{"formula": "4H-silicon carbide", "sg": "P6₃mc, no. 186", "case": "substitutional niobium impurity at the silicon site, quasicubic silicon position in the 4H lattice, uncharged, 1 unpaired e⁻, defect conc. 1 x 10^20 cm^-3", "xc": "r2SCAN + T-matrix and Boltzmann transport", "remark": "this method missed its lab check; leaves out scattering by the defect's spin or reorientation; rough, as its electronic state depends on the k-points; the force constants are rough", "mean phonon-defect scattering rate (2 THz) [ns⁻¹]": 1.4, "mean phonon-defect scattering rate (3 THz) [ns⁻¹]": 45, "mean phonon-defect scattering rate (4 THz) [ns⁻¹]": 270, "mean phonon-defect scattering rate (6 THz) [ns⁻¹]": 130, "mean phonon-defect scattering rate (8 THz) [ns⁻¹]": 97, "mean phonon-defect scattering rate (12 THz) [ns⁻¹]": 84}
{"formula": "the reaction Co(CO)3(NO)(g) + 2 SiH4(g) → CoSi2(s) + 3 CO(g) + 3 H2(g) + 1/2 N2(g) + H2O(g)", "xc": "optB88-vdW//rev-vdW-DF2", "remark": "this method missed its lab check, putting depositions too far uphill", "electronic reaction energy [eV]": -1.04, "reaction free energy with each gas at 1 bar (200 °C) [eV]": -3.78, "reaction free energy with each gas at 1 bar (300 °C) [eV]": -4.32, "reaction free energy with each gas at 1 bar (400 °C) [eV]": -4.86}
{"formula": "product complex (PC) for the abstraction RuCl₂(CO)₃(g) + CH₃(g) → RuCl(CO)₃(g) + CH₃Cl(g)", "case": "spin doublet", "xc": "PW6B95-D3(BJ)//ωB97X-D3(BJ)", "remark": "not checked against measurements", "enthalpy at 298 K relative to the separated reactants [kJ/mol]": -106.7}
{"formula": "VSi2", "sg": "P6222", "case": "He migration by the interstitial mechanism", "xc": "r2SCAN+rVV10 on rescaled r2SCAN geometries", "remark": "not checked against measurements; reaching this path from the most stable site may cost more", "migration barrier for diffusion in three dimensions (without zero-point energy) [eV]": 0.36, "migration barrier for diffusion in three dimensions (with zero-point energy from r2SCAN) [eV]": 0.34}
{"formula": "cubic yttrium oxide", "case": "complex formed by a substitutional silicon impurity at the yttrium site and a substitutional calcium impurity at the yttrium site, charge 0, C1 symmetry, local vibrational mode: the highest of 4, mainly a stretch of O-Si", "xc": "DFT (r2SCAN)", "remark": "its lab check passed, but had no case like this", "harmonic wavenumber [cm-1]": 805, "harmonic wavenumber (³⁰Si in place of ²⁸Si at the defect's Si) [cm-1]": 793, "harmonic wavenumber (¹⁸O in place of ¹⁶O at an O 1.67 Å from the defect's Si) [cm-1]": 791}
{"formula": "perovskite BaZrO₃ with 2 La substituting for Ba and 1 Ba vacancy per 8 formula units", "case": "most stable of the arrangements considered, mechanically free, symmetry Pm, pseudocubic a, b, c from shortest to longest", "xc": "PBEsol on r2SCAN+rVV10 geometries", "remark": "this method missed its lab check", "optical permittivity along a": 4.92, "optical permittivity along b": 4.92, "optical permittivity along c": 4.95}
{"formula": "Ni at the Σ27 (115)[1-10] symmetric tilt grain boundary in fcc Cu", "case": "substituting for Cu 0.3 Å from the boundary plane, one solute atom per 1.00 nm²", "xc": "DFT (r2SCAN)", "remark": "this method missed its lab check", "segregation energy from a substitutional site in bulk Cu (negative if bound) [eV]": 0.03}
{"formula": "gas-phase ligand exchange SiH2I2 + Al(N(CH3)2)3 → SiH2IN(CH3)2 + Al(N(CH3)2)2I", "xc": "PW6B95-D3(BJ)//ωB97X-D3(BJ)", "remark": "not checked against measurements", "reaction enthalpy at 298 K [kJ/mol]": -61.9}
{"formula": "amorphous In-Ga-Zn-O (In:Ga:Zn = 2:1:3)", "case": "O atom (bonded to 1 In, 1 Ga and 2 Zn at 1.87 to 2.24 Å), sample 3, generated by quenching, no defect introduced", "xc": "HSE06 on r2SCAN geometries", "remark": "such values missed their lab check; a learned potential made the glass", "quadrupole coupling C_Q of ¹⁷O [MHz]": -2.92}
{"formula": "α-cristobalite SiO₂(101) surface with 4.9 single silanol groups per nm²", "case": "N atom (in C6H18N3V; bonded to 2 C and V; one of 3 alike) of the adsorbed product of the step O-H* + V(NMe2)4 → O-V(NMe2)3* + HNMe2, surface coverage 0.61 nm⁻²", "xc": "HSE06 ΔSCF on r2SCAN+rVV10 geometries", "remark": "its lab check passed, but had no case like this; the product may have lower forms", "core-level N 1s binding energy (from the vacuum level of the adsorbate-free surface, calibrated to one measured line) [eV]": 403.58}
{"formula": "zinc-blende InP", "sg": "F-43m", "case": "P on In's site next to P on In's site, charge -2, C1 symmetry, local vibrational mode: the 3rd highest of 10 found about its light atoms, mainly a stretch of P-P", "xc": "RPBE at r2SCAN's lattice", "remark": "further local modes may be missing", "harmonic wavenumber (64-site cell, one k-point) [cm-1]": 416}
{"formula": "amorphous In-Zn mixed oxide with a molar In-to-Zn ratio of 2:1", "case": "O atom (neighbours In at 2.08 Å (which has 5 O), In at 2.12 Å (6 O), In at 2.18 Å (6 O)), pristine, quenched model 8, 1 eV broadening, energies calibrated against the measured ZnO peak", "xc": "LAK with a full core hole on r2SCAN geometries", "remark": "such values missed their lab check; a learned potential made the glass", "onset of the O K-edge absorption (where the cross-section reaches 0.25 Mb) [eV]": 531.27, "centroid of the O K-edge absorption (over 528 to 548 eV) [eV]": 538.15, "peak energy of the O K-edge absorption (1st of 2 peaks) [eV]": 533.4, "peak energy of the O K-edge absorption (2nd of 2 peaks) [eV]": 538.2}
{"formula": "a-SiO₂-coated a-InGaZnO₄", "case": "Ga atom (bonded to 5 O at 1.87 to 2.07 Å; bonded to the added O; 2.9 Å into the amorphous InGaZnO4 from the interface) at interstitial O (charge -2; 4.4 Å into the amorphous InGaZnO4 from the interface) in a stack", "xc": "r2SCAN ΔSCF on HSE06 geometries", "remark": "atoms' shifts narrowly missed their lab check; one small model of the interface; atoms move off their sites", "core-level Ga 2p binding-energy shift (relative to the same atom without the defect) [eV]": -0.90}
{"formula": "AlH2(MeCp) adsorbed on Al-terminated D023-ZrAl3(110)", "xc": "rev-vdW-DF2", "remark": "this method missed its lab check", "adsorption energy (negative if bound) [eV]": -2.60, "formation energy (against Al(s), CH4(g) and H2(g)) [eV]": 4.49}
{"formula": "W(110) (clean)", "case": "band of the bend of CH bonded to two C and Ru (mixed with the C-C stretch of CH bonded to two C and Ru; the 3rd highest in wavenumber of 6 such; 2 modes per cell) at the reacting site after the step RuCp2 → Ru(C5H5)* + C5H5*, in-plane cell area of 1.1 nm²", "xc": "rev-vdW-DF2", "remark": "such values missed their lab check in r2SCAN+rVV10; the product may have lower forms", "harmonic wavenumber (intensity-weighted mean) [cm-1]": 1042}
{"formula": "reaction TiCpCl3* → TiCl3* + (Cp)* on Al-terminated Al3Ti(110) precovered with 17.1 Al per nm²", "case": "in-plane cell area 1.4 nm²", "xc": "optB88-vdW//rev-vdW-DF2", "remark": "the same calculation in rev-vdW-DF2 missed its lab check on clean surfaces' barriers; the barrier may be too high, as the path starts above the reactants' lowest state; DFT didn't follow the whole path", "activation barrier from the adsorbed reactant [eV]": 1.32, "energy of the transition state relative to the gas-phase reactant [eV]": 0.41}